First-principles data

When the Mn_Ga–Li_i pair in GaN (charge 0, spin 5/2, about Cs symmetry, nucleus: Ga with 4 N at 1.91 to 1.97 Å, 3.04 Å from the atom with the most spin) is calculated with hybrid DFT (HSE06) (remark: the sign means little, as η is near 1), the e²qQ/h for ⁶⁹Ga is -6.50 MHz and the asymmetry parameter of the electric-field-gradient (EFG) tensor is 0.91.